| Compound | System | Functional | Remark | Energy of the pre-reaction complex relative to the gas-phase molecule and the bare glass [eV] |
|---|---|---|---|---|
| silicon (amorphous, hydrogenated, 10 at.% H, cell formula H$_{12}$Si$_{108}$) | reaction Si-Si + NH3 → Si-NH2 + H-Si of one molecule with one Si-Si bond, at one 2.45 Å bond picked for a low product, with the attacked Si bonded to 1 H and 3 Si, and the leaving Si to 4 Si at angles of 109°, 119° and 122° to the bond | r2SCAN on r2SCAN+rVV10 geometries | not checked against measurements; a learned potential made the glass; other bonds change too; some cells of the glass have a lower form; the energy may include a settling of the glass | -1.35 |
| amorphous carbon-doped silicon oxide (SiCOH) with a methyl/Si molar ratio of unity (represented by Si$_{22}$C$_{22}$O$_{33}$H$_{66}$) | reaction Si-O + H2 → Si-H + H-O of one molecule with one Si-O bond, one bond selected for low E$_{TS}$, r = 1.64 Å, θ(Si–O–Si) = 137°, nearest neighbors of attacked Si: 2 O and 2 C, of leaving O: 2 Si | r2SCAN on r2SCAN+rVV10 geometries | not checked against measurements; the glass is a bond-switching model | 0.08 |
| vitreous GeS$_{2}$ | reaction S-S + HF → S-F + H-S of one molecule with one S-S bond, at one 2.06 Å bond picked for a low transition state, with the attacked S bonded to 2 S, and the leaving S to 1 S and 1 Ge at an angle of 96° to the bond | r2SCAN+rVV10 | not checked against measurements; a learned potential made the glass | -0.36 |
| vitreous SiO$_{2}$ | reaction Si-O + HCl → Si-Cl + H-O of one molecule with one Si-O bond, representative scissile bond of 1.62 Å, attacked Si center 4-fold coordinated by O, departing O 2-fold by Si with a bond angle of 140° | rev-vdW-DF2 on r2SCAN+rVV10 geometries | not checked against measurements; a learned potential made the glass | -0.44 |
| hydrogenated amorphous silicon nitride (SiN:H) with 20% H (modelled as Si44N62H26) | reaction Si-N + H2S → Si-SH + H-N of one molecule with one Si-N bond, at one 1.79 Å bond picked for a low transition state, for a low product and as typical, with the attacked Si bonded to 1 H and 3 N, and the leaving N to 1 H and 2 Si at angles of 109° and 136° to the bond | rev-vdW-DF2 on r2SCAN+rVV10 geometries | not checked against measurements; the glass is a bond-switching model; includes a lasting rearrangement of the glass | 0.04 |
| P-doped silica glass (PSG, atomic P/Si = 1/8, Si$_{32}$P$_{4}$O$_{74}$ supercell) | reaction P-O + H2 → P-H + H-O of one molecule with one P-O bond, for one 1.58 Å P–O bond chosen for a low-energy transition state, attacked P bonded to 4 O, leaving O bonded to 1 P and 1 Si with a bond angle of 143° | rev-vdW-DF2 on r2SCAN+rVV10 geometries | not checked against measurements; the glass is a bond-switching model | 0.00 |
| hydrogenated amorphous silicon carbonitride (SiCN:H) with 39% H (modelled as Si36N22C28H54) | reaction Si-N + CH3OH → Si-OCH3 + H-N of one molecule with one Si-N bond, at one 1.75 Å bond picked for a low transition state, with the attacked Si bonded to 1 H and 3 N, and the leaving N to 3 Si at angles of 113° and 122° to the bond | rev-vdW-DF2 on r2SCAN+rVV10 geometries | not checked against measurements; the glass is a bond-switching model | -0.59 |
| hydrogenated amorphous silicon carbonitride (SiCN:H) with 21% H (modelled as Si46N32C26H28) | reaction Si-H + H2O → Si-OH + H2 of one molecule with one Si-H bond, at one 1.49 Å bond picked as typical, with the attacked Si bonded to 1 H, 1 N and 2 C, and the leaving H to 1 Si | rev-vdW-DF2 on r2SCAN+rVV10 geometries | not checked against measurements; the glass is a bond-switching model; other bonds change too; this glass's gap and easiest reactions may be those of defects | -0.23 |
| borosilicate glass with an atomic ratio B:Si = 4:15 (modeled as Si$_{30}$B$_{8}$O$_{72}$) | reaction B-O + NH3 → B-NH2 + H-O of one molecule with one B-O bond, single representative site, bond length 1.36 Å, bond angle 145° at the leaving O, nearest neighbors 3 O for the attacked B and 1 B and 1 Si for the leaving O | rev-vdW-DF2 on r2SCAN+rVV10 geometries | not checked against measurements; the glass is a bond-switching model; other bonds change too | -1.00 |
| hydrogenated amorphous silicon-carbon alloy (a-SiC:H) with 42 at.% H (model composition Si$_{40}$C$_{44}$H$_{60}$) | reaction Si-Si + H2O → Si-OH + H-Si of one molecule with one Si-Si bond, single site chosen for a low-energy TS: bond length 2.4 Å, Si under attack bound to 3 C and 1 Si, departing Si bound to 3 C and 1 Si with angles of 96°, 101° and 118° to that bond | PBE0-D3(BJ) on r2SCAN+rVV10 geometries | not checked against measurements; the glass is a bond-switching model | -0.37 |
| vitreous Y$_{2}$Si$_{2}$O$_{7}$ | reaction Y-O + H2O → Y-OH + H-O of one molecule with one Y-O bond, one reaction site selected for a low transition state, bond length 2.32 Å, 8 O on the attacked Y, 1 Si and 2 Y on the leaving O, angles to that bond at O of 100° and 163° | r2SCAN on r2SCAN+rVV10 geometries | not checked against measurements; a learned potential made the glass; other bonds change too; the search is unsure in glasses with a metal | -1.48 |
| amorphous silicon oxycarbide with 9% C and no H (modelled as Si42C10O64) | reaction Si-O + HCl → Si-Cl + H-O of one molecule with one Si-O bond, at one 1.65 Å bond picked for a low transition state, with the attacked Si bonded to 3 O and 1 C, and the leaving O to 2 Si at an angle of 92° to the bond | r2SCAN on r2SCAN+rVV10 geometries | not checked against measurements; the glass is a bond-switching model | -0.31 |
| vitreous InGaZnO$_{4}$ | reaction In-O + H2O → In-OH + H-O of one molecule with one In-O bond, at one 2.09 Å bond picked as typical, with the attacked In bonded to 5 O, and the leaving O to 1 Ga, 1 Zn and 1 In at angles of 102° and 137° to the bond | rev-vdW-DF2 on r2SCAN+rVV10 geometries | not checked against measurements; a learned potential made the glass; other bonds change too; the search is unsure in glasses with a metal | -0.11 |
| BPSG oxide with atomic ratios B/Si = 3/14 and P/Si = 2/14 (simulation cell Si$_{28}$B$_{6}$P$_{4}$O$_{75}$) | reaction B-O + H2 → B-H + H-O of one molecule with one B-O bond, at one 1.36 Å bond selected for low product energy, attacked B coordinated by 3 O, leaving O by 1 B and 1 Si, B–O–Si angle 149° | rev-vdW-DF2 on r2SCAN+rVV10 geometries | not checked against measurements; the glass is a bond-switching model | -0.09 |
| Si-rich a-SiN:H with 13 at.% H (Si$_{52}$N$_{56}$H$_{16}$ model) | reaction Si-Si + HF → Si-F + H-Si of one molecule with one Si-Si bond, one typical site, d(Si–Si) = 2.33 Å, attacked Si bound to 3 N + 1 Si, leaving Si to 2 N + 2 Si, ∠(attacked–leaving–neighbor) = 102°, 111°, 134° | PBE0-D3(BJ) on r2SCAN+rVV10 geometries | not checked against measurements; the glass is a bond-switching model | -0.35 |
| Si$_{27}$C$_{18}$O$_{45}$H$_{54}$ model of organosilicate glass (SiCOH) with a methyl-to-silicon ratio of 2:3 | reaction Si-O + CH3OH → Si-OCH3 + H-O of one molecule with one Si-O bond, attack at the Si of one SiO3C1 unit, 1.62 Å bond taken as typical, leaving O shared by 2 Si with a bridging angle of 150° | r2SCAN+rVV10 | not checked against measurements; the glass is a bond-switching model | -0.41 |